First-principles data

layered hexagonal (held flat) GaN with Zn on 12.5% of the cation sites and W on 4.17% of the cation sites, stress-free, one quasi-random Ga40Zn6W2N48 cell; r2SCAN+rVV10; effective CN of Ga: 3.6; d$_{mean}$(Ga), bond length: 1.942 Å; effective CN of Zn: 3.5; d$_{mean}$(Zn), bond length: 2.003 Å; effective CN of W: 3.8; d$_{mean}$(W), bond length: 1.896 Å
layered hexagonal phase of GaN containing magnesium at 16.7% and germanium at 16.7% of the cation sites, constrained to stay flat, stress-free, one quasi-random Ga32Mg8Ge8N48 cell; r2SCAN+rVV10; effective CN of Ga: 3.8; d$_{mean}$(Ga), bond length: 1.960 Å; effective CN of Mg: 4.4; d$_{mean}$(Mg), bond length: 2.083 Å; effective CN of Ge: 4.0; d$_{mean}$(Ge), bond length: 1.905 Å
layered hexagonal phase of GaN containing zinc at 8.33% and hafnium at 8.33% of the cation sites, constrained to stay flat, clamped to the wurtzite phase's (0001) plane at -2% biaxial strain, one quasi-random Ga40Zn4Hf4N48 cell; r2SCAN+rVV10; effective CN of Ga: 3.1; d$_{mean}$(Ga), bond length: 1.827 Å; effective CN of Zn: 3.0; d$_{mean}$(Zn), bond length: 1.877 Å; effective CN of Hf: 3.9; d$_{mean}$(Hf), bond length: 2.004 Å
Zn-W co-doped wurtzite GaN with 37.5% Zn and 12.5% W on the cation sites, stress-free, one quasi-random Ga24Zn18W6N48 cell; r2SCAN+rVV10; effective CN of Ga: 3.7; d$_{mean}$(Ga), bond length: 1.935 Å; effective CN of Zn: 3.6; d$_{mean}$(Zn), bond length: 2.005 Å; effective CN of W: 3.9; d$_{mean}$(W), bond length: 1.877 Å
wurtzite GaN:Ca (18.8% of cation sites) with compensating N vacancies (6.25% of N sites), stress-free, one quasi-random Ga39Ca9N45 cell; r2SCAN+rVV10; effective CN of Ga: 3.8; d$_{mean}$(Ga), bond length: 1.944 Å; effective CN of Ca: 3.6; d$_{mean}$(Ca), bond length: 2.302 Å; effective CN of N: 3.6; d$_{mean}$(N), bond length: 1.957 Å
layered hexagonal phase of GaN containing lithium at 12.5% and tantalum at 12.5% of the cation sites, constrained to stay flat, stress-free, one quasi-random Ga36Li6Ta6N48 cell; r2SCAN+rVV10; effective CN of Ga: 3.7; d$_{mean}$(Ga), bond length: 1.953 Å; effective CN of Ta: 4.2; d$_{mean}$(Ta), bond length: 1.976 Å; effective CN of Li: 3.8; d$_{mean}$(Li), bond length: 2.060 Å
zinc blende GaN with Sr on 16.7% of the cation sites and Ti on 16.7% of the cation sites, stress-free, one quasi-random Ga32Sr8Ti8N48 cell; r2SCAN+rVV10; effective CN of Ga: 3.9; d$_{mean}$(Ga), bond length: 1.961 Å; effective CN of Ti: 4.0; d$_{mean}$(Ti), bond length: 1.941 Å; effective CN of Sr: 4.0; d$_{mean}$(Sr), bond length: 2.421 Å